According to r²SCAN molecular dynamics, one impact of a neutral 25 eV C atom on bare Si(100), with buckled dimers (p(2×2)) (incident along the normal, aimed at a point 0.1 Å from the highest Si atom, on a line that passes 0.10 Å from Si at the top and 1.82 Å from Si 1.4 Å below the top, slab at 0 K, depths below the host's highest atom, negative above it) (remark: one trajectory, not a mean) has a distance from the projectile to its nearest atom (at 22.1 fs) of 2.66 Å and a distance from the projectile to its nearest atom (at 29.5 fs) of 3.54 Å.